RPBE run on PdCu6Au5 (P4/mmm), (001) surface, slab: large (remark: relaxed again to a c axis 7% longer than its try's) finished: adsorption energy of O by RPBE = 2.77 eV, adsorption energy of OOH by RPBE = 4.48 eV, adsorption energy of O less that of OOH by RPBE = -1.71 eV